Computed values

Within DFT-PBEsol, ZrY2MgN4 [I-42m] is found to have an elastic Debye temperature θD of 377.8 K.